crystal & space group & functional & result \\
\hline
La3Ni2RhPt6 & R-3m & r²SCAN & net magnetic moment μ 0.00 μB/atom \\
Zr5CuBi3 & P63/mcm & r²SCAN & g(E_F) 0.50 per eV per atom \\
NaPd3Sn2 & P6mm & r²SCAN & interband ε_2 at 3 eV 7.5; interband ε_2 at 5 eV 6.0 \\
Y4GeP3 & Pm-3m & r²SCAN & 450 nm reflectance 29 %; 550 nm reflectance 30 %; 633 nm reflectance 32 %; 650 nm reflectance 32 % \\
BaMn2Se3 & Cmcm & r2SCAN+rVV10 & bandgap pressure coefficient α_P -71.4 meV/GPa; theoretical volumetric deformation potential of the energy gap 3.40 eV; theoretical volume deformation potential of the minimum direct band gap 3.79 eV; logarithmic derivative of the magnetic moment with respect to volume 0.17; bulk modulus 47.6 GPa \\
LiPuF6 & R-3 & r²SCAN & hole effective mass along the c axis 33 m0 \\
Ba4Sm4Zn3PtO15 & P63mc & r²SCAN & nearest-neighbour Zn–O distance 1.92 Å; nearest-neighbour Pt–O distance 2.01 Å; nearest-neighbour Sm–O distance 2.30 Å; nearest-neighbour Ba–O distance 2.73 Å \\
ScRhPtGa & I-4m2 & r²SCAN & 3d-projected local density of states at the Fermi level per eV per scandium atom 0.30; 4d-projected local density of states at the Fermi level per eV per rhodium atom 0.19; 5d-projected local density of states at the Fermi level per eV per platinum atom 0.093; 4s-projected local density of states at the Fermi level per eV per gallium atom 0.024; 4p-projected local density of states at the Fermi level per eV per gallium atom 0.24 \\
Rb2Ga2Sb2Se & C2/m & r2SCAN+rVV10 shifted to the HSE06 gap & theoretical onset–gap separation (E_onset − E_gap) 0.34 eV; E_onset (direct absorption, α = 10/μm) 1.73 eV; direct absorption coefficient at 589 nm 21 per μm; limiting efficiency of a 0.5-micrometre-thick solar cell based on the direct absorption spectrum 11.2 % \\
LaNi2In2 & C2/m & r²SCAN & bandwidth of hyperbolic dispersion 0.00 eV; average interband ε₂ between 800 and 2500 nm 32 \\
Y5CoTe4 & I4/m & r2SCAN+rVV10 & in-plane electron effective mass m*_ab 1.5 m0; effective mass of electrons along the crystallographic c axis 1.3 m0 \\
BaSnO3 & R-3m & r2SCAN with spin–orbit coupling & valence-band spin splitting 0.00 meV; spin-splitting parameter α of the valence band 0.00 eV Å; spin splitting of the conduction band 0.00 meV; k-linear conduction-band spin-splitting coefficient 0.00 eV Å \\